compound & system & functional & remark & E_bind (> 0 if bound) relative to interstitial F 5.8 Å into amorphous In2O3, EF at VBM (a-In2O3) [eV] & Eb(F) referenced to F interstitial 5.8 Å inside a-In2O3, bound > 0, EF = midgap of a-In2O3 [eV] & F binding energy relative to interstitial F 5.8 Å into a-In2O3, positive if bound, EF at the CBM of a-In2O3 [eV] \\
\hline
oxygen-vacancy–fluorine complex near the interface of an amorphous HfO2 film on amorphous In2O3 & 2.4 Å into the a-In2O3 from interface 1 & r2SCAN & one site in one model; a lower structure may be missing; not checked against measurements & 0.33 & 1.27 & 1.27 \\